Simulation summary

[SevenNet-l3i5 (machine-learned potential)] RhPt8Pd2 (C2/m), (100) surface, 13.6 Å film: surface energy σ = 1.35 J/m^2
[DFT (r2SCAN)] Mg8LaAg4 (#139), V_Mg^0 (14-fold site), 52 atoms/cell: DOS within ~0.4 eV of E_F = 0.500 states/eV per atom
[hybrid DFT (HSE06)] BaLa2O2(101) surface (#139), 8.1 Å thick film (remark: doubtful: this k-mesh is coarse for a metal): WF = 2.15 eV
[r²SCAN+SOC] CaRuB(100) surface (#129), 9.9 Å thick film: WF = 3.51 eV
[hybrid DFT (HSE06)] antifluorite Mg2Ge (Fm-3m): theoretical VBM–CBM gap = 0.52 eV; vs experimental value: band gap = 0.57 eV
[rVV10] Ag2BrCl3 (#6), nanosheet, 5-layer: DOS within ~0.2 eV of E_F = 0.783 states/eV per atom
[DFT-PBEsol] delafossite PdCoO2 (R-3m), Y substituting for Pd, 1 in 7: substitution energy E_sub = -3.69 eV
[TM] NaCuHf2Se5 (#11), Zn_Cu, 1 out of 4 (remark: doubtful: it includes the strain energy of another functional's geometry): substitution energy E_sub = 0.17 eV
[vdW-DF-C09] Hf6SiBi2 (P31m), neutral Bi vacancy, 27-atom cell, from the pure elements (remark: doubtful: it includes the strain energy of another functional's geometry): energy of formation = 3.32 eV
[MVS] Cu2CdSiS3Te (#8), Bi_S (site 1 of 2), 1 out of 12: M_tot per cell = 1 Bohr magnetons, maximum site-projected spin moment = 0.324 Bohr magnetons
[r²SCAN+D3(BJ)] H8CdC4N6S4 (#2), S_C^0 (2-fold site), 46 atoms/cell: average displacement of first-nearest-neighbor atoms away from the defect site = 0.059 Å, greatest distance moved by any host atom = 0.214 Å
[AM05] Ta3W3SiGe2 (P-6) (remark: doubtful: it includes the strain energy of another functional's geometry): enthalpy of formation = -0.27 eV/atom